{"formula": "hexagonal molybdenum dinitride (MoN₂)", "sg": "P6₃/mmc", "case": "+2.4% strain applied along the [1-100] axis", "xc": "LDA", "calculated direct band gap [eV]": 1.270}
{"formula": "Mg3HfZr2N6", "sg": "C2/m", "xc": "DD-RSH-CAM", "calculated band-gap energy [eV]": 2.37}